crystal & space group & theory & formation energy per atom [eV atom⁻¹] \\
\hline
ZrNbC2 & No. 123 & r2SCAN & -0.81 \\